Computed values

formula  system  method  remark  stretched C–C distance of the dissociating bond in the transition state [Å]  magnitude of the imaginary frequency at the transition state in the rigid-slab approximation [cm⁻¹]  net Bader charge on the adsorbate in the activated complex [e]  ZPE difference between transition state and initial state [eV]
dissociation step *CCHCHCCCHC → *CHCHCCCHC + *C on the (211) facet of Ir  -  rev-vdW-DF2  -  1.98  340  -1.17  -0.09
cyclo[CCCCHCH](a) → CCHCHCC(a) step on an IrAl(110) slab with mixed Al–Ir termination  -  rev-vdW-DF2  -  2.09  363  -1.54  -0.06
CCCHCHCC* → CHCHCC* + C2* on Mo(111)  -  rev-vdW-DF2  -  1.68  250  -3.28  -0.07
CHCC* → CH* + C2* on Si-terminated NiSi2(111)  -  rev-vdW-DF2  the surface itself rearranges; a much lower path may exist  2.24  380  -2.91  -0.07
the reaction chain-C6* → 2 CCC* on Al/Sc-terminated Al3Sc(111)  chain-C6: a chain of bare carbon atoms  rev-vdW-DF2  -  2.06  406  -5.04  -0.07
CHCHC* → CHC* + CH* on Ru(10-15)  -  rev-vdW-DF2  -  1.75  297  -1.03  -0.09
splitting of chemisorbed CCC into adsorbed C2 and adsorbed C on C54-TiSi2(111) terminated by Si  -  rev-vdW-DF2  the surface itself rearranges  2.13  504  -4.23  -0.06
CCN* dissociation into CN* and C* on the Ni/Si-terminated NiSi(111) surface  -  rev-vdW-DF2  -  2.38  130  -2.94  -0.08
reaction CCCC* → 2 C2* on Ni-terminated δ-Ni2Si(100) (axes b < a < c)  -  rev-vdW-DF2  -  2.05  428  -3.33  -0.05
CCCCC* → CCCC* + C* on Si-terminated tetragonal MoSi2(112)  -  rev-vdW-DF2  the surface itself rearranges  2.33  395  -5.58  -0.09
CCCC* dissociation into CCC* and C* on the Al/Co-terminated CoAl(110) surface  -  rev-vdW-DF2  -  2.00  366  -2.97  -0.06
reaction CHC* → CH* + C* on Co/Si-terminated CoSi(100) precovered with 12.8 Si per nm²  slab area 1.17 × 10⁻¹⁴ cm² per cell  rev-vdW-DF2  the barrier may be too high, as the path starts above the reactants' lowest state  2.30  377  -3.31  -0.09
CHCHCCHCHCHC* → CCHCHCHC* + C2H2* on Rh(111)  -  rev-vdW-DF2  -  1.94  534  -0.76  -0.08
C2H5(ads) → CH3(ads) + CH2(ads) on TiSi(210) (Si termination, cell axes b < c < a)  -  rev-vdW-DF2  -  2.25  427  -1.19  -0.15
splitting of branched (star) C4* into C* and CCC* on Mo3Si(110) terminated by Si atoms  star-C4: three bare carbon atoms around a fourth  rev-vdW-DF2  the surface itself rearranges  1.94  420  -3.65  -0.04
reaction C2* → 2 C* on Si-terminated IrSi(011) (axes b < a < c)  -  rev-vdW-DF2  a lower path, on which other bonds change too, may exist  2.38  304  -0.64  -0.08